DFT results

transition-state theory on HSE06-D3(BJ)//r²SCAN+rVV10 gives the reaction O-[C4H12NSi]* + Hf(NO3)4 → O-Hf(NO3)3* + [C4H12NSi]NO3 at a full inhibitor layer of bis(dimethylamino)dimethylsilane (bound by SiMe2(NMe2)2 + H* → SiC4H12N* + C2H7N; 1.7 per nm²) on amorphous HfO2 with 6.7 OH/nm² (1.19 nm² supercell, gas pressure 10 Pa) (remark: not checked against measurements; an unconfirmed saddle; one patch of a glass that a learned potential made; with estimated vibrations) a base-10 logarithm of the unimolecular rate constant from the adsorbed state in s⁻¹ at 250 °C of -11.1.